{"compound": "KNa2FeH6", "space_group": "P-1", "method": "r2SCAN shifted to the HSE06 gap", "real part of the refractive index at 589 nm with the electric field 58° off the b axis": 1.74, "589 nm refractive index along an indicatrix axis inclined at 30° to a": 1.74, "refractive index approximately perpendicular to (001) at a wavelength of 589 nm": 1.75}
{"compound": "KAg5F8", "space_group": "P1", "method": "r2SCAN shifted to the HSE06 gap", "589 nm refractive index along an indicatrix axis inclined at 52° to a": 1.56, "principal index of refraction at λ = 589 nm with vibration direction 43° from c": 1.58, "real part of the refractive index at 589 nm with the electric field 33° off the b axis": 1.77}
{"compound": "NaPbVF6", "space_group": "P-31c", "method": "r2SCAN+U shifted to the HSE06 gap", "no(589 nm)": 1.58, "real part of the refractive index for E ∥ c at 589 nm": 1.57}
{"compound": "LiBiZnF6", "space_group": "P-31c", "method": "r2SCAN shifted to the HSE06 gap", "no(589 nm)": 1.65, "real part of the refractive index for E ∥ c at 589 nm": 1.66}
{"compound": "trirutile cobalt antimonate", "method": "r2SCAN+U shifted to the HSE06 gap", "no(589 nm)": 2.05, "real part of the refractive index for E ∥ c at 589 nm": 2.14}
{"compound": "Cs8Ga11Cl", "space_group": "R-3c", "method": "r2SCAN shifted to the HSE06 gap", "no(589 nm)": 4.56, "real part of the refractive index for E ∥ c at 589 nm": 3.65}
{"compound": "CsTl2AlF6", "space_group": "R-3m", "method": "r2SCAN shifted to the HSE06 gap", "no(589 nm)": 1.66, "real part of the refractive index for E ∥ c at 589 nm": 1.65}
{"compound": "FrTlCuF6", "space_group": "Imma", "method": "r2SCAN shifted to the HSE06 gap", "index of refraction along a at a wavelength of 589 nm": 1.65, "refractive index n along [010] at λ = 589 nm": 1.59, "real part of the refractive index for E ∥ c at 589 nm": 1.62}
{"compound": "GdAgP4O12", "space_group": "P21/c", "method": "r2SCAN shifted to the HSE06 gap", "refractive index n along [010] at λ = 589 nm": 1.64, "index of refraction along a at a wavelength of 589 nm": 1.65, "n(589 nm, E ⊥ ab)": 1.67}
{"compound": "K3V5S10", "space_group": "P1", "method": "r2SCAN shifted to the HSE06 gap", "principal index of refraction at λ = 589 nm with vibration direction 33° from c": 1.87, "589 nm refractive index along an indicatrix axis inclined at 14° to a": 2.05, "n(589 nm, E nearly ⊥ ac)": 2.45}
{"compound": "RbCdMnBr5", "space_group": "C2/c", "method": "r2SCAN+U+rVV10 shifted to the HSE06 gap", "589 nm refractive index along an indicatrix axis inclined at 11° to a": 1.85, "refractive index n along [010] at λ = 589 nm": 1.87, "principal index of refraction at λ = 589 nm with vibration direction 11° from c": 1.90}
{"compound": "La2Zr2O5Se2", "space_group": "I4/mmm", "method": "r2SCAN shifted to the HSE06 gap", "no(589 nm)": 2.40, "real part of the refractive index for E ∥ c at 589 nm": 2.37}
{"compound": "C20H44N4NiO4P2S4", "space_group": "P-1", "method": "r2SCAN+rVV10 shifted to the HSE06 gap", "principal index of refraction at λ = 589 nm with vibration direction 33° from c": 1.56, "real part of the refractive index at 589 nm with the electric field 45° off the b axis": 1.66, "real part of the refractive index at 589 nm with the electric field 46° off the b axis": 1.72}
{"compound": "La2Cu2O5", "space_group": "C2/m", "method": "r2SCAN shifted to the HSE06 gap", "principal index of refraction at λ = 589 nm with vibration direction 52° from c": 2.00, "589 nm refractive index along an indicatrix axis inclined at 32° to a": 2.32, "refractive index n along [010] at λ = 589 nm": 3.12}
{"compound": "2H-vanadium disulfide", "space_group": "P63/mmc", "method": "r2SCAN+rVV10 shifted to the HSE06 gap", "no(589 nm)": 4.09, "real part of the refractive index for E ∥ c at 589 nm": 3.88}
{"compound": "Na3Tl3SnO8", "space_group": "R-3m", "method": "r2SCAN shifted to the HSE06 gap", "no(589 nm)": 2.19, "real part of the refractive index for E ∥ c at 589 nm": 2.02}
{"compound": "rubidium hexafluorocobaltate(III) (Rb3CoF6)", "space_group": "C2/m", "method": "r2SCAN+U shifted to the HSE06 gap", "589 nm refractive index along an indicatrix axis inclined at 47° to a": 1.48, "refractive index n along [010] at λ = 589 nm": 1.49, "principal index of refraction at λ = 589 nm with vibration direction 14° from c": 1.49}
{"compound": "In(NH3)F3", "space_group": "Aem2", "method": "r2SCAN+rVV10 shifted to the HSE06 gap", "index of refraction along a at a wavelength of 589 nm": 1.49, "refractive index n along [010] at λ = 589 nm": 1.49, "real part of the refractive index for E ∥ c at 589 nm": 1.51}
{"compound": "RbUOSe2", "space_group": "P21/m", "method": "r2SCAN+rVV10 shifted to the HSE06 gap", "589 nm refractive index along an indicatrix axis inclined at 23° to a": 2.06, "principal index of refraction at λ = 589 nm with vibration direction 39° from c": 2.24, "refractive index n along [010] at λ = 589 nm": 2.44}
{"compound": "CeGdCu2O2S2", "space_group": "P4mm", "method": "r2SCAN shifted to the HSE06 gap", "no(589 nm)": 2.48, "real part of the refractive index for E ∥ c at 589 nm": 2.37}
{"compound": "CsRbCO3", "space_group": "C2/c", "method": "r2SCAN shifted to the HSE06 gap", "refractive index approximately perpendicular to (001) at a wavelength of 589 nm": 1.54, "589 nm refractive index along an indicatrix axis inclined at 9° to a": 1.64, "refractive index n along [010] at λ = 589 nm": 1.64}
{"compound": "Ba3SrTa2O9", "space_group": "P63/m", "method": "r2SCAN shifted to the HSE06 gap", "no(589 nm)": 1.97, "real part of the refractive index for E ∥ c at 589 nm": 1.91}
{"compound": "Rb2CrCl4F2", "space_group": "Fmmm", "method": "r2SCAN+U+rVV10 shifted to the HSE06 gap", "index of refraction along a at a wavelength of 589 nm": 1.74, "refractive index n along [010] at λ = 589 nm": 1.96, "real part of the refractive index for E ∥ c at 589 nm": 1.81}
{"compound": "SrCuScTeSe2", "space_group": "Cmcm", "method": "r2SCAN+rVV10 shifted to the HSE06 gap", "index of refraction along a at a wavelength of 589 nm": 3.21, "refractive index n along [010] at λ = 589 nm": 3.04, "real part of the refractive index for E ∥ c at 589 nm": 3.75}